First-principles data

CCSD(T)//ωB97X-D3(BJ) predicts that the gas-phase dissociative ionization e⁻ + TiFCl2 → TiFCl + Cl⁺ + 2 e⁻ (remark: not checked against measurements) has a 0 K thermochemical limit for the reaction of 17.68 eV.

ωB97M-V//ωB97X-D3(BJ) predicts that the gas-phase dissociative ionization e⁻ + SiMe3(NEt2) → SiMe2(NEt2) + CH3⁺ + 2 e⁻ (remark: not checked against measurements) has a 0 K thermochemical limit for the reaction of 13.68 eV.

r2SCAN-D4//ωB97X-D3(BJ) gives dissociative electron attachment to gas-phase MoHF4 yielding H⁻ and MoF4 (remark: not checked against measurements) a 0 K thermochemical limit for the reaction of 1.25 eV.

PBE0-D3(BJ)//ωB97X-D3(BJ) predicts that the formation of the TaF4(PH3)⁺/F⁻ ion pair in electron collisions with free TaF5(PH3) molecules (remark: not checked against measurements) has a 0 K thermochemical limit for the reaction of 9.38 eV.

ωB97M-V//ωB97X-D3(BJ) gives the gas-phase ion-pair formation e⁻ + Ni(OAc) → Ni⁺ + OAc⁻ + e⁻ (remark: not checked against measurements) a 0 K thermochemical limit for the reaction of 8.40 eV.

PBE0-D3(BJ)//ωB97X-D3(BJ) predicts that the gas-phase ion-pair formation e⁻ + AlMe(Me-amd) → Al(Me-amd)⁺ + CH3⁻ + e⁻ (Me-amd: N,N'-dimethylacetamidinato) (remark: not checked against measurements) has a 0 K thermochemical limit for the reaction of 8.65 eV.

B2GP-PLYP-D3(BJ)//ωB97X-D3(BJ) gives the gas-phase dissociative electron attachment e⁻ + WOF4(AsH3) → WOF3(AsH3)⁻ + F (remark: not checked against measurements; a ground state's spin is unsure) a 0 K thermochemical limit for the reaction of 3.99 eV.

B2GP-PLYP-D3(BJ)//ωB97X-D3(BJ) gives the gas-phase dissociative ionization e⁻ + InH2(NH3) → InH(NH3) + H⁺ + 2 e⁻ (remark: not checked against measurements) a 0 K thermochemical limit for the reaction of 15.09 eV.